Task: estimate the r2SCAN+rVV10 result for CrTeSe4 (C2/m) (at 600 K).
Answer: median heat-carrier MFP 24 nm, median speed of heat-carrying phonons 2.3 km s⁻¹ and thermal-conductivity-weighted median phonon lifetime 8.8 ps

Q: What does r2SCAN meta-GGA give for Ag3Mg2RuO6 (C2/m) (remark: has imaginary modes; without LO-TO splitting)?
A: The highest optical phonon frequency at Γ is 609 cm-1.